S solute atom at the [1-10]-axis Σ11 symmetric tilt CSL boundary on the (332) plane of fcc Cu, Cu-site substitution at the loosest site, GB area per solute 1.20 nm² | r²SCAN (remark: this method missed its lab check) | E_seg vs. substitutional solute in bulk Cu (E_seg < 0: segregation favored) -0.54 eV